GGA-PBE run on sulvanite-type Cu3NbS4 finished: computed bandgap energy = 1.7 eV
r²SCAN run on Lu4Pt7Ga6 in Im-3m, #229 finished: enthalpy of formation = -1.1 eV per atom
r²SCAN run on HfTiO4 in I-4m2 finished: magnetization M = 0.0 μB/atom
r²SCAN run on Pr2AlCrO6 in R-3, #148 (remark: 4f moments left out) finished: maximum atomic magnetic moment μ_max = 2.36 Bohr magnetons, spontaneous magnetization = 0.00 T, E(lowest non-FM order) − E(FM) = -5 meV per magnetic atom